DFT results

HgZn4S2Te3 (R3m), Te_Hg⁰ defect, 40-atom simulation cell, with respect to the elemental phases by PET-OMat-S+D3(BJ) (machine-learned potential) → formation energy 1.51 eV